{"compound": "Pt4La2Ge3Si", "space_group": "P-4m2, tetragonal", "method": "r²SCAN", "lightness (L*)": 72, "a* value": 7, "colour coordinate b*": 3, "C* value in CIELAB color space": 7}
{"compound": "PtMnTi2C", "space_group": "P4/mmm, tetragonal", "method": "r²SCAN", "NN Mn–C separation [Å]": 1.94, "NN Ti–C separation [Å]": 2.08, "NN Ti–Pt separation [Å]": 2.85}
{"compound": "Cu10CaSr", "space_group": "Pmmm, orthorhombic", "method": "r²SCAN", "average Bader charge of Sr [e]": 1.34, "average Bader charge of Ca [e]": 1.40, "average Bader charge of Cu [e]": -0.27}
{"compound": "C12H11NO2", "space_group": "P-1", "method": "r2SCAN with spin–orbit coupling", "VB spin splitting [meV]": 0.00, "valence-band spin-splitting constant [eV Å]": 0.00, "spin splitting ΔCB [meV]": 0.00, "spin-splitting parameter α of the conduction band [eV Å]": 0.00}